DFT results

[r2SCAN + spin-orbit coupling] chondrodite Mg5Si2O8F2, free carriers (electrons): Seebeck coefficient S at T = 300 K and doping concentration 1e+18 cm⁻³ = -389 μV/K, Seebeck coefficient S at T = 300 K and doping concentration 1e+19 cm⁻³ = -200 μV/K, Seebeck coefficient S at T = 300 K and doping concentration 1e+20 cm⁻³ = -61 μV/K
[r2SCAN and r2SCAN+rVV10] In7Te10 (space group R32): electronic dielectric constant = 8.42, ionic contribution to the dielectric constant = 3.65, RI = 2.90, birefringence Δn = 0.111, reflectance in the transparent region below the gap = 0.238, optical polarizability = 105 Å³ per formula unit